r²SCAN+rVV10 predicts that amorphous Ta74Te26 oxide (remark: a learned potential made the glass) has a constant-volume specific heat (harmonic approximation, 500 K) of 0.362 J/(g K) and a constant-volume specific heat (harmonic approximation, 600 K) of 0.375 J/(g K).

r²SCAN+rVV10 gives amorphous Al-Y-Hf-O (cation ratio Al:Y:Hf = 42:33:25) (remark: a learned potential made the glass; this method failed its lab check; its conductivities tend to be low) an AF thermal conductivity at 600 K of 1.06 W m⁻¹ K⁻¹.